DFT results

Formula, Symmetry, System, Method, Result
CsBa2Cr2F11, I4/mmm, -, r2SCAN+U, average frequency weighted by the Cs partial VDOS 56 cm-1; average frequency weighted by the Ba partial VDOS 97 cm-1; average frequency weighted by the Cr partial VDOS 347 cm-1; average frequency weighted by the F partial VDOS 282 cm-1
Al3La4O10, "I4/mmm, #139", -, DFT (r2SCAN), minimum aluminum–oxygen bond distance d_min 1.89 Å; minimum lanthanum–oxygen bond distance d_min 2.44 Å
C3H3CsN2O3S, "P2_1/c, #14", -, r2SCAN+rVV10 and r2SCAN, hole polaron coupling constant (Froehlich alpha) 24.4; ⟨ħω_LO⟩ 27 meV
BeMgSe2, "Cm, #8", -, DFT (r2SCAN), vib. free energy (50 K) 45 meV atom⁻¹; vib. free energy (100 K) 43 meV atom⁻¹; vib. free energy (200 K) 28 meV atom⁻¹; vib. free energy (298 K) 4 meV atom⁻¹; vib. free energy (600 K) -109 meV atom⁻¹; vib. free energy (1000 K) -316 meV atom⁻¹
CuPd2F6, P42/mnm, -, DFT (r2SCAN), minimum copper–fluorine bond distance d_min 1.92 Å; minimum palladium–fluorine bond distance d_min 2.12 Å
Rh2NbYSb2, "Pmn2_1, #31", -, DFT (r2SCAN), longitudinal e_max 0.36 C/m²; longitudinal d_max 2.3 pC/N; largest shear piezoelectric strain coefficient 3.7 pC/N; hydrostatic charge coefficient d_h (absolute value) 1.2 pC/N; effective g_33 along the optimum direction 11.1 mV m/N; largest electromechanical coupling k_t² 0.3 %
ZnBiO3, "R3, #146", -, DFT (r2SCAN), formation energy per atom -1.20 eV per atom
ZnSnB2O6, "R-3, #148", at 300 K, DFT (r2SCAN), cutoff frequency for 50% of the phonon heat transport 91 cm-1; cutoff frequency for 90% of the phonon heat transport 233 cm-1